Computed values

1. RuFe4Si7 [Amm2], far configuration: r²SCAN minimum distance between the two ruthenium atoms 3.764 Å
2. RuSi7Ge8 [Cm], near configuration: r²SCAN minimum distance between the two ruthenium atoms 3.866 Å